DFT results

Task: estimate the hybrid DFT (HSE06) result for vanadium at the Zr position (site 2 of 3) in ordered Hf0.625Zr0.375C in P3m1 (1 in every 9 substituted) (remark: doubtful: it includes the strain energy of another functional's geometry).
Answer: substitution energy E_sub 1.77 eV

Q: What does DFT-PBEsol give for the Cu_Pd defect in Pd3AuSn2Sb6 in R-3 (1 in every 6 substituted)?
A: The substitution energy E_sub is 1.25 eV.

Task: estimate the hybrid DFT (HSE06) result for Ru substituting for Hf in HfNi2Si2 in I4/mmm (1 in 5).
Answer: substitution energy E_sub 3.01 eV

Q: What does DFT-PBEsol give for the Ge_Al defect (next to 6 Al, 3 Hf and 3 Nb) in Hf3NbAl2C2 in P3m1 (1 in every 8 substituted)?
A: The substitution energy E_sub is -0.53 eV.

Q: What does DFT-PBEsol give for the Mn_Nb defect in NbIr in P4/mmm (1 in every 16 substituted)?
A: The substitution energy E_sub is 0.42 eV.

Task: estimate the DFT-PBEsol result for P substituting for Te (site 1 of 2) in In4BiTe3 in I4/mmm (1 in 12).
Answer: substitution energy E_sub 0.77 eV

Task: estimate the r2SCAN+D3(BJ) result for the P_C defect in β-CdC2O4 (1 in every 8 substituted).
Answer: substitution energy E_sub -0.29 eV

Task: estimate the DFT-PBEsol result for the Ti_Zr defect (site 2 of 3) in Zr2S3 in P-31c (1 in every 16 substituted).
Answer: substitution energy E_sub 0.30 eV

Q: What does rVV10 give for the Bi_Mo defect (next to 2 S and 4 Te) in TiMo3S2Te6 in Pm (1 in every 6 substituted)?
A: The substitution energy E_sub is 2.93 eV.

Task: estimate the BLYP result for the Si_Ga defect (site 2 of 3) in Y2IrPd3Ga4 in P-4m2 (1 in every 12 substituted) (remark: doubtful: it includes the strain energy of another functional's geometry).
Answer: substitution energy E_sub 0.18 eV

Task: estimate the DFT (r2SCAN) result for the Si_Ga defect (site 1 of 3) in Ga3AlN3P in Pm (1 in every 12 substituted).
Answer: substitution energy E_sub 0.68 eV

Q: What does hybrid DFT (HSE06) give for Nb substituting for Ta in LiBa3Ta2O9 in P-3m1 (1 in 6)?
A: The substitution energy E_sub is 0.65 eV.

Q: What does optB86b-vdW give for the In_Zn defect in ordered Mg0.5Zn0.5Ni2 in F-43m (1 in every 4 substituted) (remark: doubtful: it includes the strain energy of another functional's geometry)?
A: The substitution energy E_sub is -0.11 eV.

Task: estimate the MACE-MPA-0 (machine-learned potential) result for the P_Te defect (site 3 of 4) in Cd3Hg3S2Te4 in Pm (1 in every 8 substituted).
Answer: substitution energy E_sub 0.92 eV

Task: estimate the DFT-PBEsol result for the Ag_Pt defect in Rh7Pt in Fm-3m (1 in every 4 substituted).
Answer: substitution energy E_sub 1.23 eV

Task: estimate the AM05 result for the Ru_Si defect in SiC2N4 in Pn-3m (1 in every 8 substituted) (remark: doubtful: it includes the strain energy of another functional's geometry).
Answer: substitution energy E_sub 6.54 eV